Computed values

## a-InGaO (In:Ga = 3:1), O atom (bonded to 2 In and 1 Ga; 2.65 Å from the defect) at an O vacancy holding one H (charge +1; as H on metal; the missing O was bonded to 3 In and 1 Ga; nearest metals Ga at 2.0 Å, In at 2.1 Å, In at 2.2 Å, In at 2.4 Å and In at 3.6 Å)
DFT-r2SCAN results
remark: not checked against measurements; a learned potential made the glass; without the cell's charged background, about 0.2 eV higher per unit of positive charge; with the core hole its sign may differ
initial-state oxygen 1s core-electron binding energy minus its mean value in the film without defects: -0.19 eV
ΔEB(O 1s, initial state) with respect to the same site in the defect-free cell: 0.25 eV

## argutite (GeO2), arsenic-arsenic pair (As_Ge–As_Ge), lowest formation energy configuration for each q
DFT-HSE06 results
remark: the pair may not be bound; its two charges lie on unlike sites or axes; not checked against measurements
(2+/0) charge transition level above the VBM: 3.18 eV
dε(+2/0)/dP, referenced to the VBM: 30 meV/GPa
linear pressure coefficient of E_CBM − ε(+2/0): 22 meV/GPa

## Si vacancy with added 4 H near the interface of pseudomorphic Si0.75Ge0.25 on Si(001), in the silicon, 3.4 Å away from interface 1
DFT-r2SCAN results
remark: one site in one model; this method missed its lab check
length of the Si-H bond, charge 0: 1.468 Å
Si-H stretch harmonic vibrational frequency in the 0 charge state: 2303 cm-1
anharmonic ν̃(Si–H) stretch, charge state 0: 2231 cm-1
harmonic Si–deuterium stretch wavenumber, q = 0: 1657 cm-1
anharmonic Si–D stretching-mode wavenumber (q = 0): 1620 cm-1

## In2O3 (amorphous), In atom (bonded to 6 O at 2.11 to 2.58 Å), pristine structure from quench run 5
r2SCAN with semicore states results
remark: such values missed their lab check, which had only other elements; a learned potential made the glass
¹¹⁵In quadrupole coupling C_Q (eQV_zz/h): 228 MHz

## the Si vacancy on Si-terminated C11b WSi2(112), top atoms shifted to the lowest form found in the cut's own cell
DFT-r2SCAN results
remark: not checked against measurements; may depend on the cell's size; this form of the face wouldn't be stable in equilibrium; may not be converged with the cell's size
ΔEf^eff vs. stoichiometric bulk at 300 °C: 0.96 eV

## 4H-SiC, magnesium-phosphorus pair (Mg_Si–P_Si), 4H polytype, charge 0, spin 1/2, on the quasi-cubic site of Si and the quasi-cubic site of Si, about C1 symmetry, nucleus: P with 4 C at 1.74 to 1.84 Å, part of the defect, 3.79 Å from the atom with the most spin
r2SCAN on HSE06 geometries results
remark: the isotropic part lacks core polarization
isotropic ³¹P hyperfine coupling constant: -4.99 MHz
axial hyperfine parameter b of phosphorus-31 (with A∥ = a + 2b): 0.50 MHz

## near-interface Si dangling bond with three O back-bonds at SiO2/Si-strained Si0.5Ge0.5(001), 3.6 Å into the amorphous SiO2 from interface 2, total charge 0, reaction: Si-H + H′2 → Si-H′ + HH′
HISS results
remark: one path at one site in one model; an end point may not be fully relaxed; the same calculation in HSE06 missed its lab check
forward reaction barrier: 2.52 eV
activation energy of the reverse reaction: 2.77 eV
ΔE_rxn: -0.25 eV

## clean Ru(10-10) surface after uptake of 6.5 Cl atoms/nm², 0.92 nm² supercell
RPBE//r2SCAN+rVV10 results
remark: r2SCAN+rVV10 missed its lab check on level shifts; r2SCAN+rVV10's magnetism here may be an artefact
vacuum level relative to the Fermi level: 4.85 eV
modification-induced work function change, ΔΦ: 0.28 eV

## diamond(100)-(2×1), with one H on each dimer atom, etch step (*C)2(*CH)CH + HCl(g) → (*C)2CHCl + *CH2 (HCl breaking the C-C dimer bond), 1.01 nm² cell
r2SCAN+rVV10 results
remark: the saddle covers only a later part of the step
change Δp in the outward component of the cell's electric dipole moment from the starting surface to the activated complex: -0.95 e Å

## a-InGaO (In:Ga = 2:1), O atom (bonded to 3 In and 1 Ga; 3.61 Å from the defect) at interstitial H (charge -1; as H on metal; nearest metals In at 1.7 Å, Ga at 2.6 Å, In at 2.8 Å, In at 3.0 Å and In at 3.4 Å)
DFT-r2SCAN results
remark: not checked against measurements; a learned potential made the glass; usually not the lowest form at this charge; includes a lasting rearrangement of the glass; without the cell's charged background, about 0.2 eV higher per unit of positive charge; with the core hole its sign may differ
initial-state oxygen 1s core-electron binding energy minus its mean value in the film without defects: -0.05 eV
ΔEB(O 1s, initial state) with respect to the same site in the defect-free cell: -0.10 eV

## NiSi [Pnma], interstitial I, most stable site, I taken from I2 gas
PBEsol on rescaled r2SCAN geometries results
remark: not checked against measurements; the lowest interstitial has a host atom off its site, which may take a high barrier to reach; the small cell strains the interstitial, raising its energy
solution energy without ZPE correction: 6.23 eV
solution energy with zero-point vibrational energy (ZPVE) evaluated at the r2SCAN level: 6.25 eV

## one adsorbed zirconium atom at a step with a triangular microfacet (B type) on the (111) surface of aluminum
transition-state theory on r2SCAN+rVV10 results
remark: this method missed its lab check on barriers; the adatom is metastable, as it's lower once it enters or rearranges the surface; the prefactor is assumed, and may be tenfold off
terrace site-to-site jump frequency per path at 25 °C: 1.7e+08 s⁻¹
terrace site-to-site jump frequency per path at 100 °C: 1.1e+09 s⁻¹
terrace site-to-site jump frequency per path at 250 °C: 9.6e+09 s⁻¹
terrace site-to-site jump frequency per path at 400 °C: 3.2e+10 s⁻¹

## Pr-substituted polar orthorhombic Hf0.5Zr0.5O2 with Pr on 6.25% of cation sites and 1.56% of the O sites vacant to compensate it, unstressed, one Hf15Zr15Pr2O63 SQS, uniform polarization inversion, SA-type oxygen displacement across the cation planes, Pbcm structure on the path
DFT-PBEsol results
remark: not checked against measurements
ferroelectric switching energy barrier: 138.3 meV per formula unit
energy difference between the reversed and initial states at fixed dopant positions: 4.7 meV per formula unit
half of the polarisation reversal 2P_s along the c-axis: 65.7 μC/cm²

## O interstitial in amorphous Ga2O3, site where the 0 charge state forms a peroxide anion, each O coordinated to two Ga, at 1.95 and 1.97 Å for one O and 1.91 and 2.03 Å for the other
HISS results
remark: a learned potential made the glass; not checked against measurements, and a related check on crystals missed; a single hole may be bound too weakly; one site in one model; includes a lasting rearrangement of the glass
(1−/2−) charge transition level below the CBM: 2.55 eV
(1−/2−) charge transition level above the VBM: 2.09 eV

## CdSe [F-43m], decohesion between adjacent (100) planes, stepped cleavage surface, 6.13 Å × 6.13 Å surface cell
r2SCAN+rVV10 on r2SCAN geometries results
remark: not checked against measurements; may depend on the slab's thickness
relaxed cleavage energy (sum over both faces, most stable structure found in r2SCAN): 1.131 J/m²

## ZrC [Fm-3m], Ag on C's site, rich limits set by the pure elements or spontaneous vacancies, ignoring other compounds
DFT-r2SCAN results
remark: not checked against measurements
heat of solution of bulk silver at the Zr-rich limit: 3.36 eV
heat of solution of bulk silver at the C-rich limit: 4.50 eV

## O vacancy decorated with 2 H atoms in the interfacial region of orthorhombic Hf0.5Zr0.5O2(100) on amorphous Al2O3, 0.0 Å into the a-Al2O3 from interface 1
DFT-HSE06 results
remark: one site in one model; not checked against measurements
binding energy (positive if bound) relative to 2 separate atoms of interstitial H 6.5 Å into the orthorhombic Hf0.5Zr0.5O2 (Fermi level at the CBM of orthorhombic Hf0.5Zr0.5O2): 0.71 eV

## a-InZnO (In:Zn = 2:1), O atom (bonded to 1 In and 3 Zn; 3.88 Å from the defect) at interstitial H (charge -1; as a hydroxyl; nearest metals Zn at 2.4 Å, Zn at 2.6 Å, In at 2.7 Å, In at 2.8 Å and In at 2.8 Å)
DFT-r2SCAN results
remark: such values missed their lab check; a learned potential made the glass; it may ionize in a larger cell; metals trap two of the electrons, and in HSE06 such forms are almost never as stable as charge +1
¹⁷O quadrupolar coupling constant C_Q: 1.23 MHz
EFG asymmetry parameter η: 0.14

## clean (0001) surface of β-Si3N4, N atom (in C8H19N2Si; bonded to C and Si, and to Si of the surface; N-C 1.49 Å, N-Si 1.75 Å, N-surface Si 1.71 Å) of reacted SiH2(NHtBu)2 (split into C8H19N2Si (on N and Si), H (on Si) and 2 × H (on N)), areal coverage of 0.67 per square nanometer
PBEsol ΔSCF on r2SCAN+rVV10 geometries results
remark: not checked against measurements; the surface is metastable, as it has a lower form; other products may be lower
core-level N 1s binding-energy shift (relative to N bonded to H, C and Si in gaseous SiH2(NHtBu)2): -0.47 eV

## wurtzite GaN [P63mc], Mn on Ga's site next to P on N's site, charge 0, C3v symmetry, atom: the defect's P, with 1 Mn and 3 Ga as neighbours
DFT-r2SCAN results
highest local vibrational mode (LVM) frequency with only this atom allowed to move: 415 cm-1
Einstein wavenumber along the intermediate principal axis (all other atoms fixed): 404 cm-1
ν̃_E (softest axis, all other atoms fixed): 403 cm-1

## monoclinic ZrO2, lanthanum-titanium pair (La_Zr–Ti_Zr), charge 0, spin 1/2, about C1 symmetry, nucleus: Zr with 7 O at 2.02 to 2.36 Å, 2.18 Å from the atom with the most spin
r2SCAN on HSE06 geometries results
remark: a lower, rearranged state exists
⁹¹Zr quadrupole coupling constant CQ: -40.8 MHz
site spin magnetisation (Voronoi-cell integration): -0.015 electrons

## an O vacancy near the interface of Al2O3 on GaN(0001), 1.1 Å into the amorphous Al2O3 from interface 1, the Ga face, (0001), of GaN against Al2O3
TASK results
remark: one site in one model; a metastable level in HSE06; includes a wider rearrangement of the stack; a lower structure may be missing; the same calculation in HSE06 missed its lab check
Et − Ev (+2/+1), GaN: 1.96 eV

## solid Ti(C9H27Si4)(NMe2)3 (C9H27Si4 has SMILES C[Si](C)(C)[Si-]([Si](C)(C)C)[Si](C)(C)C), molecular solid, space group: R3c, formula units per primitive cell: 2, packing: hypothetical, from the Hf analog
rev-vdW-DF2 results
ρ_calc: 1.104 g/cm^3
lattice constant a: 15.234 Å
lattice constant c: 19.200 Å
lowest zone-center optical phonon frequency: 18 cm-1

## monoclinic HfO2 [P21/c], aluminum-indium pair (Al_Hf–In_Hf), -1 charge state, S = 1/2, symmetry close to C1
PBEsol on HSE06 geometries results
remark: this charge is never the stable one
net unpaired spin on all aluminum atoms combined: 0.00 electrons
net unpaired spin on all hafnium atoms combined: -0.01 electrons
net unpaired spin on all indium atoms combined: 0.01 electrons
net unpaired spin on all oxygen atoms combined: 1.01 electrons